Simulation summary

We ran DFT-r2SCAN on orthorhombic PdSr3Li [Pnma, No. 62] and found that its formation energy per atom is -0.23 eV atom⁻¹.

We ran DFT-r2SCAN on orthorhombic BiSn3Pr2 [Amm2, No. 38] and found that its formation energy per atom is -0.71 eV atom⁻¹.

We ran rev-vdW-DF2 on triclinic TaSb7F40 [P-1, No. 2] and found that its formation energy per atom is -2.35 eV atom⁻¹.

We ran DFT-r2SCAN on monoclinic GaV23Sc4Ge24 [C2, No. 5] and found that its formation energy per atom is -0.44 eV atom⁻¹.

We ran DFT-r2SCAN on o-MAX AlMo2TiC2 and found that its formation energy per atom is -0.52 eV atom⁻¹.

When orthorhombic CaRbBr3 [Pnma, No. 62] is calculated with r²SCAN+rVV10, the formation energy per atom is -2.22 eV atom⁻¹.

We ran DFT-HSE06 on monoclinic W2TiO8 [P2/c, No. 13] and found that its formation energy per atom is -2.31 eV atom⁻¹.

We ran r²SCAN+rVV10 on tetragonal ZnTa8 [I4/mmm, No. 139] and found that its formation energy per atom is 0.01 eV atom⁻¹.

We ran DFT-PBEsol on cubic ordered Hf0.25Ti0.75C [Pm-3m, No. 221] and found that its formation energy per atom is -0.88 eV atom⁻¹.

We ran DFT-PBEsol on tetragonal Pd7Fe5 [P4/mmm, No. 123] and found that its formation energy per atom is -0.04 eV atom⁻¹.

When monoclinic ordered Bi2Se0.5S2.5 [C2/m, No. 12] is calculated with r²SCAN+rVV10, the formation energy per atom is -0.35 eV atom⁻¹.

We ran r²SCAN+rVV10 on tetragonal AlCdCuTe3 [I-42d, No. 122] and found that its formation energy per atom is -0.42 eV atom⁻¹.

We ran r²SCAN+rVV10 on Sc3CuGa2 [P-3m1] and found that its formation energy per atom is -0.55 eV atom⁻¹.

We ran DFT-r2SCAN on orthorhombic Al2BeSiN4 [Pmn21, No. 31] and found that its formation energy per atom is -1.49 eV atom⁻¹.

When Cd3Al2Se6 [R3] is calculated with r²SCAN+rVV10, the formation energy per atom is -0.83 eV atom⁻¹.

When cubic In2Si2O7 [Fd-3m, No. 227] is calculated with DFT-r2SCAN, the formation energy per atom is -2.40 eV atom⁻¹.

When spinel MgY2Te4 is calculated with DFT-r2SCAN, the formation energy per atom is -1.51 eV atom⁻¹.

When Ag3ZrTe4 [P-43m] is calculated with r²SCAN+rVV10, the formation energy per atom is -0.36 eV atom⁻¹.

When monoclinic Fe3VSi2 [C2/m, No. 12] is calculated with DFT-r2SCAN, the formation energy per atom is -0.33 eV atom⁻¹.

When L10 AuAg is calculated with DFT-r2SCAN, the formation energy per atom is -0.08 eV atom⁻¹. In the lab, Ag0.5Au0.5 (alloy, Fm-3m) shows a formation enthalpy of -0.95 kcal/mol (solid solution).

We ran r²SCAN+rVV10 on CuIrF6 [R-3] and found that its formation energy per atom is -1.76 eV atom⁻¹.

When tetragonal Pd4Se [P-421c, No. 114] is calculated with DFT-r2SCAN, the formation energy per atom is -0.17 eV atom⁻¹.

We ran DFT-r2SCAN on ZnGeTeO6 [P42nm] and found that its formation energy per atom is -1.43 eV atom⁻¹.

When triclinic Zr8GaPb7O24 [P1, No. 1] is calculated with B3LYP, the formation energy per atom is -2.69 eV atom⁻¹.